[DFT-r2SCAN] Fe2Co4NiPtB4 (No. 38) (remark: doubtful: the cell and its end members may not have kept one structure): energy of mixing from FeCo2NiB2 and FeCo2PtB2 in the Fmm2 structure = -6.697 meV/atom